First-principles data

## Pu2Rh3P (R-3m, #166)
r2SCAN meta-GGA results
volume: 16.9 Å³/atom

## ZrTi3Ge2 (I4mm)
r2SCAN meta-GGA results
volume: 17.4 Å³/atom

## Mg5MnPt6 (Immm, #71)
r2SCAN meta-GGA results
volume: 15.4 Å³/atom

## LaYAgSn (F-43m)
r2SCAN meta-GGA results
volume: 27.4 Å³/atom

## Cs2H2Cl3F (Fmm2, #42)
r2SCAN+rVV10 results
volume: 27.0 Å³/atom

## Ba2InTiO6 (Fm-3m, #225)
r2SCAN meta-GGA results
volume: 14.0 Å³/atom

## Rb2YScSe4 (P2/m)
r2SCAN+rVV10 results
volume: 28.7 Å³/atom

## Sr3TaAs4 (Pnma, #62)
r2SCAN+rVV10 results
volume: 27.9 Å³/atom